Calculated properties

Compound, Symmetry, Functional, Density of states at the Fermi level with spin-orbit coupling [per eV per atom]
LaPrMgPb, "F-43m, cubic", r2SCAN, 0.65